Calculated properties

Calculations on V5W4Fe (P4/mmm, tetragonal) with r2SCAN yield a magnetization of 0.030 T and a spin polarization at the Fermi level of 7 %.

Calculations on ZrMnFe (Pm, monoclinic) with r2SCAN yield a magnetization of 0.52 T and a spin polarization at the Fermi level of 13 %.

With r2SCAN, we obtain for Ba2LaIrO6 (C2/m, monoclinic) a magnetization of 0.15 T and a spin polarization at the Fermi level of -100 %.

Calculations on Na3Pu3TeS8 (R-3m, rhombohedral) with r2SCAN yield a magnetization of 0.46 T.

With r2SCAN, we obtain for ZrTa2 (Fd-3m, cubic) a magnetization of 0.18 T and a spin polarization at the Fermi level of -30 %.

With r2SCAN, we obtain for Fe2PdPt (Cmmm, orthorhombic) a magnetization of 1.50 T and a spin polarization at the Fermi level of -61 %.

Calculations on K5Li2EuF10 (Pnma, orthorhombic) with r2SCAN yield a magnetization of 0.26 T.

With r²SCAN+U, we obtain for Ce4Pu3O12 (P-1, triclinic) a magnetization of 0.63 T and a spin polarization at the Fermi level of 100 %.

Calculations on Mn3OF8 (Cc) with r²SCAN+U yield a magnetization of 0.90 T.

With r2SCAN, we obtain for CeAg2UO2Te2 (P4mm, tetragonal) a magnetization of 0.27 T.

With r²SCAN+U, we obtain for BaMn2TiSi2O10 (P2_1/m, monoclinic) a magnetization of 0.46 T.

With r2SCAN, we obtain for TaMn2Ni9 (P4/mmm, tetragonal) a magnetization of 0.95 T and a spin polarization at the Fermi level of -25 %.

With r2SCAN, we obtain for Ni2PdTe4 (Fd-3m, cubic) a magnetization of 0.030 T and a spin polarization at the Fermi level of 12 %.

With r2SCAN, we obtain for Ra2Eu(BO3)2 (C2/m) a magnetization of 0.48 T and a spin polarization at the Fermi level of 93 %.

With r²SCAN+rVV10, we obtain for Sr3CaSb2 (Ibam, orthorhombic) a magnetization of 0.11 T and a spin polarization at the Fermi level of 87 %.

Calculations on Co3Zn2 (R-3m) with r2SCAN yield a magnetization of 0.32 T and a spin polarization at the Fermi level of 25 %.

With r²SCAN+U+rVV10, we obtain for CsTiSn2Cl8 (P-1, triclinic) a magnetization of 0.033 T.

With r²SCAN+U, we obtain for cyanochroite (K2Cu(SO4)2·6H2O) a magnetization of 0.036 T.

Calculations on Ca8MgGa2 (Immm, orthorhombic) with r2SCAN yield a magnetization of 0.020 T and a spin polarization at the Fermi level of 4 %.

Calculations on Fe2RhPt6 (C2/m, monoclinic) with r2SCAN yield a magnetization of 0.82 T and a spin polarization at the Fermi level of -10 %.

With r2SCAN, we obtain for Li3YNp2Se6 (C2/m) a magnetization of 0.32 T.

With r2SCAN, we obtain for YFe2Al3 (Cmcm, orthorhombic) a magnetization of 0.44 T and a spin polarization at the Fermi level of -16 %.

With r2SCAN, we obtain for Ti2PtAl (F-43m, cubic) a magnetization of 0.56 T and a spin polarization at the Fermi level of 100 %.

With r2SCAN, we obtain for Sr2MgIn (Cmcm, orthorhombic) a magnetization of 0.048 T and a spin polarization at the Fermi level of 26 %.